Computed values

Crystal	Symmetry	Theory	Average electron effective mass [m₀]
Li2PdF3Cl	Amm2	HISS	0.93